Within r²SCAN+rVV10, Eu3AsCl3 [Pm-3m] is found to have a D_calc of 5.13 g/cm3, an energy above the convex hull of competing phases of 17 meV/atom, an E_coh of 4.36 eV atom⁻¹ and a DOS at EF of 0.10 per eV per atom.
Within r²SCAN+rVV10, Sillén-type BaBiO2Br [Cmcm] is found to have a D_calc of 6.71 g/cm3 and an E_coh of 4.58 eV atom⁻¹.
L21 Co2TiAl was studied in r2SCAN, where its D_calc equals 6.49 g/cm3, its E_coh equals 5.04 eV atom⁻¹ and its DOS at EF equals 0.25 per eV per atom.
Tl4MoO5 [#161] was studied in r2SCAN, where its D_calc equals 6.25 g/cm3 and its E_coh equals 4.12 eV atom⁻¹.
Within r²SCAN+rVV10, CsCuO2 [#63] is found to have a D_calc of 4.44 g/cm3, an energy above the convex hull of competing phases of -55 meV/atom and an E_coh of 3.82 eV atom⁻¹.
L21 Au2ZrIn was studied in PBE, where its D_calc equals 12.56 g/cm3, its energy above the convex hull of competing phases equals 19 meV/atom, its E_coh equals 4.12 eV atom⁻¹ and its DOS at EF equals 0.34 per eV per atom.
KCrVF6 [I-4m2] was studied in r²SCAN+U, where its D_calc equals 3.22 g/cm3.
MgTiCu2 [I4/mmm] was studied in r2SCAN, where its D_calc equals 5.72 g/cm3, its energy above the convex hull of competing phases equals 62 meV/atom, its E_coh equals 3.61 eV atom⁻¹ and its DOS at EF equals 0.61 per eV per atom.
Within r2SCAN, KAu3Te2 [#12] is found to have a D_calc of 9.02 g/cm3, an energy above the convex hull of competing phases of 92 meV/atom, an E_coh of 2.94 eV atom⁻¹ and a DOS at EF of 0.06 per eV per atom.
NaBaN [#129] was studied in r2SCAN, where its D_calc equals 5.05 g/cm3, its energy above the convex hull of competing phases equals 288 meV/atom and its E_coh equals 2.77 eV atom⁻¹.
LiUF6 [#148] was studied in r²SCAN+rVV10, where its D_calc equals 5.62 g/cm3, its energy above the convex hull of competing phases equals -65 meV/atom and its E_coh equals 5.32 eV atom⁻¹.
Hf3Pd2 [#139] (non-spin-polarized) was studied in r2SCAN, where its D_calc equals 13.12 g/cm3, its E_coh equals 5.99 eV atom⁻¹ and its DOS at EF equals 0.96 per eV per atom.
Within r2SCAN, LiCr5S8 [#12] is found to have a D_calc of 3.71 g/cm3, an energy above the convex hull of competing phases of 24 meV/atom and an E_coh of 4.14 eV atom⁻¹.
CsPdCl3 [Ibam] was studied in r²SCAN+rVV10, where its D_calc equals 3.86 g/cm3, its energy above the convex hull of competing phases equals 38 meV/atom and its E_coh equals 3.22 eV atom⁻¹.
Within r2SCAN, YMnIn [P-62m] is found to have a D_calc of 6.06 g/cm3, an energy above the convex hull of competing phases of 17 meV/atom, an E_coh of 3.65 eV atom⁻¹ and a DOS at EF of 0.21 per eV per atom.
Within r2SCAN, ordered CuGa0.5Al0.5Se2 [#82] is found to have a D_calc of 5.16 g/cm3, an energy above the convex hull of competing phases of 1 meV/atom and an E_coh of 3.70 eV atom⁻¹.
NaHg4As3 [R-3m] was studied in r2SCAN, where its D_calc equals 8.37 g/cm3, its energy above the convex hull of competing phases equals 122 meV/atom, its E_coh equals 1.47 eV atom⁻¹ and its DOS at EF equals 0.13 per eV per atom.
Within r2SCAN, YNi2ZnAl6 [P6/mmm] is found to have a D_calc of 4.49 g/cm3, an energy above the convex hull of competing phases of 196 meV/atom, an E_coh of 4.00 eV atom⁻¹ and a DOS at EF of 0.46 per eV per atom.
LiNiRuO4 [P2/m] was studied in r²SCAN+U, where its D_calc equals 5.12 g/cm3 and its energy above the convex hull of competing phases equals 54 meV/atom.
Within r2SCAN, LiMg2In [#63] is found to have a D_calc of 3.40 g/cm3, an E_coh of 2.05 eV atom⁻¹ and a DOS at EF of 0.248 per eV per atom.
Within r²SCAN+rVV10, delta-AuSn [P63/mmc] is found to have a D_calc of 11.59 g/cm3, an E_coh of 3.78 eV atom⁻¹ and a DOS at EF of 0.32 per eV per atom. In the lab, it shows a density of 11.74 g/cm³ (δ, NiAs type).
CsCr3S5 [#12] was studied in PBE, where its D_calc equals 4.06 g/cm3, its energy above the convex hull of competing phases equals 42 meV/atom and its E_coh equals 3.96 eV atom⁻¹.
KBa2Ta3O10 [I4mm] was studied in r2SCAN, where its D_calc equals 7.04 g/cm3, its energy above the convex hull of competing phases equals 34 meV/atom and its E_coh equals 6.73 eV atom⁻¹.
Within r2SCAN, Cs2NiVF6 [#225] is found to have a D_calc of 5.39 g/cm3, an energy above the convex hull of competing phases of 143 meV/atom and an E_coh of 4.39 eV atom⁻¹.